Simulation summary

## AlB2-type manganese diboride, compare: mixture
GGA-PBEsol results
electronic band gap from the PBE functional revised for solids (PBEsol): 0.00 eV
observed: band gap = 0 eV (a metal, no gap)

## Sr2SnBi2 in P4/mbm
r2SCAN+rVV10, from the optical spectrum results
plasma frequency of the Drude term: 3.96 eV